First-principles data

HSE06 gives ScAsTe [No. 62] a calculated band gap of 0.52 eV.
LDA predicts that the (001) surface plane of TlAt [No. 225] (14.0 Å film) has a calculated band gap of 1.94 eV.
TASK predicts that a nanosheet of CdSbI [No. 11] (2 layers) has a calculated band gap of 0.83 eV.
HSE06 predicts that the (001) surface plane of AlVO$_4$ [No. 12] (18.1 Å film) has a calculated band gap of 3.60 eV.
HSE06 predicts that YNi$_2$Zn [No. 51] has a calculated band gap of 0.00 eV.
LDA gives the (100) surface of Zn2In3 [P4/mbm] (3.6 Å film) a calculated band gap of 0.00 eV.
vdW-DF3-opt2 predicts that the (11-20) surface plane of Sc$_2$InS [No. 160] (8.8 Å film) has a calculated band gap of 0.00 eV.
HSE06 gives a (010) slab of Pb4SSeTe2 [C2/m] (6.6 Å thick layer) a calculated band gap of 0.40 eV.
MS-PBEl gives Mg4Au2Sn [R-3m] a calculated band gap of 0.00 eV.
HSE06 predicts that the (110) surface plane of PtNi$_5$ [No. 123] (10.9 Å film) has a calculated band gap of 0.00 eV.
HSE12s gives the (110) surface of HfTa3WC5 [I4mm] (4.5 Å film) a calculated band gap of 0.00 eV.
HSE06 gives Ta$_5$Cu$_4$Ge$_4$ [No. 87] a calculated band gap of 0.00 eV.
HISS gives the (100) surface plane of Fe$_8$Co$_2$Si [No. 12] (13.7 Å film) a calculated band gap of 0.00 eV.
r2SCAN gives the (11-20) surface of RbNaHg2Br6 [R-3] (14.2 Å film) (remark: doubtful: the cells may differ in a second way, such as a distortion that only some of them made, so their differences needn't come from the stated change) a calculated band gap of 2.87 eV.
HISS predicts that the (100) surface plane of K$_2$PtSb$_2$ [No. 63] (13.8 Å film) (remark: doubtful: the cells may differ in a second way, such as a distortion that only some of them made, so their differences needn't come from the stated change) has a calculated band gap of 1.42 eV.
PBEsol gives tetragonal B$_2$CNi$_2$Sm [I4/mmm] a calculated band gap of 0.00 eV.